DFT results

PBE+D3(BJ) gives MoVS$_4$ (No. 187) (-1.6% (0001) biaxial strain) a D(E) averaged from about 0.2 eV below to about 0.2 eV above E$_F$ of 0.338 states/eV per atom, a spin polarisation near the Fermi level of -25.53 %, a max. atomic spin moment m$_s$ of 0.539 μ_B, an energy difference ΔE with respect to the unstrained lattice of 7.099 meV per atom and a mean in-plane stress σ$_∥$ (positive = tensile) of -4.237 GPa.
PET-OMat-S (machine-learned potential) gives Cd2Sn2S3Te (P3m1) a frequency of the lowest Γ-point optical mode (negative values denote imaginary frequencies) of 29.91 1/cm.
LDA predicts that Al2PSb (P3m1) (remark: without LO-TO splitting) has a highest optical phonon frequency at Γ of 417 1/cm.
PBEsol gives monoclinic CaC$_2$-II a relative energy vs. the R$\bar{3}$m polymorph of -49.98 meV per atom.
PET-OMAD-S (machine-learned potential) predicts that Sc$_2$Pb$_2$CP$_2$ (No. 187) has a volume of 21.6 A^3/atom.
WC gives Au2SrSnO4 (P-3m1) a volume of 17.3 A^3/atom.
HSE06 predicts that ordered Zr$_{0.5}$Hf$_{0.5}$O$_2$ (No. 88) has a computed bandgap of 5.97 eV.
r2SCAN predicts that CsCl-type YZn has a D(E) averaged from about 0.2 eV below to about 0.2 eV above E$_F$ of 0.912 states/eV per atom and an average v$_F$ of 3.749 10⁵ m/s.